Calculated properties

Q: What does HSE06 hybrid DFT give for N on O's site next to Y on Ti's site in anatase TiO2 in I41/amd (in its lowest form at each charge) (remark: an unsure charge correction; the pair may not be bound; the supercell may bias an open shell's anisotropy; its two charges lie on unlike sites or axes; not checked against measurements)?
A: The (+1/-2) charge transition level above the VBM at +1.5% hydrostatic volume change is 2.471 eV, the CTL (+1/-2) referenced to the valence band edge, +2% in-plane biaxial strain on (001) is 2.392 eV and the ε(+1/-2) − E<sub>VBM</sub> for the lowest-energy orientation under [100] uniaxial stress at +1% strain is 2.446 eV.